| Compound | Symmetry | Functional | Remark | Total energy with respect to the F4̄3m structure [meV/atom] |
|---|---|---|---|---|
| In₂Te₃ | Imm2, orthorhombic | PET-MAD-S 1.6 (machine-learned potential) | doubtful: it includes the strain energy of another functional's geometry | -39.91 |